Simulation summary

At the ωB97M-V//ωB97X-D3(BJ) level, gaseous Ir(CO)3(NO) (name: tricarbonyl(nitrosyl)iridium) shows a N(2p) character of the attached electron's orbital at the anion's equilibrium geometry of 48 %, an O(2p) character of the attached electron's orbital at the anion's equilibrium geometry of 36 %, a C(2p) character of the attached electron's orbital at the anion's equilibrium geometry of 7 %, an Ir(5d) character of the attached electron's orbital at the anion's equilibrium geometry of 4 % and a r_rms (added-electron orbital, anion at its optimized geometry) of 1.7 angstrom.
At the transition-state theory on optB88-vdW//r²SCAN+rVV10 level, the reaction HfCpCl3 → Hf(C5H5)Cl2* + Cl* (HfCpCl3 = trichloro(cyclopentadienyl)hafnium) at a full inhibitor layer of acetic acid (bound by AcOH → C2H3O2* + ½ H2; 7.6 per nm²), less one molecule per cell, on bare Ru(0001) slab (1.57 nm² surface unit cell, gas-phase pressure of 10 Pa) (remark: not checked against measurements; from a constrained structure, not a true saddle; the final products' energy is unknown; the inhibitors move aside, over an unknown barrier; with estimated vibrations) shows a log10 of the site-normalized net reaction rate in s⁻¹ at 150 °C, with competing channels neglected of -33.1, a log10 of the site-normalized net reaction rate in s⁻¹ at 250 °C, with competing channels neglected of -27.2 and a log10 of the site-normalized net reaction rate in s⁻¹ at 350 °C, with competing channels neglected of -23.1.
According to transition-state theory on optB88-vdW//r²SCAN+rVV10, HfCl4 adsorbed on cobalt (0001) with 100% of its fcc hollows filled by adsorbed H (cell footprint 0.84 nm²) (remark: not checked against measurements; another reaction may be faster) has a kB T² d ln k_des/dT for molecular desorption at 250 °C of 0.44 eV, a log10 of the rate coefficient for molecular desorption in s⁻¹ at 150 °C of 10.8, a log10 of the rate coefficient for molecular desorption in s⁻¹ at 250 °C of 11.8, a log10 of the rate coefficient for molecular desorption in s⁻¹ at 350 °C of 12.5 and a log10 of the rate coefficient for molecular desorption in s⁻¹ at 450 °C of 12.9.
At the HSE06-D3(BJ)//r²SCAN+rVV10 level, the reaction Zr* + 4 F* + 3 HCl(g) → Zr vacancy + ZrFCl3(g) + 3 HF(g) at a top Zr atom (originally bonded to 6 F) on β-ZrF4 (100) facet (simulation cell with a 1.54 nm² cross-section parallel to the surface) (remark: r2SCAN+rVV10 missed its lab check on which materials etch) shows an overall ΔE per removed atom of 3.53 eV.